BLYP run on cubic TiPbO3 in Pm-3m, input space group Pmmm, No. 47 finished: relative energy vs. the P4mm polymorph = 56.12 meV/atom
rigid-ion Morse (force field) run on orthorhombic TiCaO3 in Amm2 finished: relative energy vs. the P4mm polymorph = 0.00 meV/atom